Simulation summary

Formula & Symmetry & Case & Method & Formation energy [eV] \\
\hline
TiNbAl6 & #12 & neutral Nb on the Al site (next to 8 Al, 3 Nb and 1 Ti), pure-element reservoirs, 24-atom supercell & LDA & 1.72 \\